Computed values

* Fr2LiPmI6 (Fm-3m): HSE06 (remark: 4f levels left out) calculated electronic band gap 3.91 eV
* Ca2Zn4In3Al (P-4m2): r²SCAN calculated electronic band gap 0.00 eV